Computed values

| crystal | case | functional | remark | distance from the attacked Ta to the leaving O [Å] | distance from the attacked Ta to the molecule's S [Å] | distance from the molecule's S to the transferred H [Å] | distance from the leaving O to the transferred H [Å] |
|---|---|---|---|---|---|---|---|
| glassy Ta$_{2}$O$_{5}$ | reaction Ta-O + H2S → Ta-SH + H-O of one molecule with one Ta-O bond, single typical site, bond length 1.9 Å, target Ta coordination: 6 O, leaving O coordination: 2 Ta, bond angle at O: 141°, molecule alongside but not yet reacted | r2SCAN+rVV10 | a learned potential made the glass; other bonds change too | 1.90 | 2.46 | 1.37 | 2.91 |